DFT results

- silicon (100)-(2×1) with a single fluorine on each dimer atom, etch step (*Si)2(*SiF)Si• + COF2(g) → (*Si)2(*SiF)SiF + COF(g) (the dangling bond taking F from COF2), simulation cell with a 1.18 nm² cross-section parallel to the surface: HSE06-D3(BJ)//r2SCAN+rVV10 (remark: not checked against measurements) energy of adsorption before the reaction step (negative if bound) -0.36 eV, reaction energy ΔE = E(separated products) − E(separated reactants) -0.25 eV, ΔE from separated reactants to adsorbed products, prior to desorption -0.54 eV, energy to desorb the gaseous product 0.29 eV
- α-cristobalite SiO2(101) with 4.9 ≡Si-OH per nm² (one OH per surface Si bearing it), etch step (*NH)2(*O)SiF + HF(g) → (*NH)(*O)SiF2···*NH2 (HF adding across the Si-N back bond; NH in place of two of the site's O neighbours), simulation cell with a 1.63 nm² cross-section parallel to the surface: HSE06-D3(BJ)//r2SCAN+rVV10 (remark: not checked against measurements) energy of adsorption before the reaction step (negative if bound) -0.52 eV, ΔE from the separated reactants to the product -0.29 eV, reaction energy from the separated reactants to the product, at the best site found -0.44 eV
- H-terminated 4H-SiC(0001) (one H per surface Si atom), etch step (*C)3SiH + CH3(g) → (*C)3Si• + CH4(g) (CH3• taking H), computational cell spanning 0.98 nm² in the surface plane: HSE06-D3(BJ)//r2SCAN+rVV10 with a ωB97M-V cluster correction (remark: not checked against measurements; on the hexagonally stacked one of this polytype's two terraces) energy change on adsorption of the intact reactant (negative if bound) -0.11 eV, reaction energy ΔE_r (free reactants → free products) -0.63 eV, reaction energy before product desorption (relative to isolated reactants) -0.73 eV, E_des of the gaseous product 0.10 eV
- non-crystalline InGaZnO4 bearing 6.9 surface OH groups per nm², reaction O-H* + SnMe4 → O-SnMe3* + CH4 (first ligand exchange), calculated in a cell of 1.16 square nanometers: rev-vdW-DF2//r2SCAN+rVV10 (remark: not checked against measurements; one patch of a glass that a learned potential made) energy change on reactant adsorption (adsorbed minus separated) -0.59 eV, reaction energy after byproduct desorption, relative to the separated reactants -1.25 eV, reaction energy ΔE_r before product desorption, referenced to the separated reactants -1.24 eV, energy of desorption of the volatile reaction product -0.01 eV
- clean (001) facet of m-HfO2, etch step CH3Cl(g) → CH3 (on 1 O) + Cl (on 2 Hf) (CH3Cl breaking its C-Cl bond), simulation cell with a 1.06 nm² cross-section parallel to the surface: r2SCAN+rVV10 (remark: not checked against measurements; the surface is metastable, as it has a lower form) energy of adsorption before the reaction step (negative if bound) -0.93 eV, ΔE from the separated reactants to the product -2.10 eV
- clean Si(001)-(2×1) surface, reaction SiH3Cl(g) → SiH2Cl* + H* (dissociative adsorption; SiH2Cl goes to the Ge atom and H to the Si atom) at neighbouring atoms of two dimers in one row (bare Si and bare Ge), cell cross-section 2.36 nm² parallel to the surface: r2SCAN+rVV10 (remark: not checked against measurements) energy of adsorption before reaction, with negative values for bound states -0.48 eV
- TiO2(101) (anatase, clean surface), etch step Br2(g) → Br (on 1 O) + Br (on 1 Ti) (Br2 breaking its Br-Br bond), computational cell spanning 1.16 nm² in the surface plane: r2SCAN+rVV10 (remark: not checked against measurements) energy change on adsorption of the intact reactant (negative if bound) -0.52 eV, reaction energy ΔE_r (product relative to isolated reactants) 0.22 eV
- hydroxylated monoclinic ZrO2(001), with 7.5 bridging OH per nm², reaction O-H* + Ti(OiPr)4 → O-Ti(OiPr)3* + iPrOH (first ligand exchange), 1.07 nm² cell: r2SCAN+rVV10 (remark: not checked against measurements) energy of adsorption before reaction, with negative values for bound states -2.44 eV, net reaction energy including product desorption, from separated reactants to separated products -1.04 eV, reaction energy for the lowest-energy site found, between separated reactants and separated products -2.33 eV, energy of the adsorbed products relative to the separated reactants, before desorption -2.26 eV, desorption energy of the volatile product 1.23 eV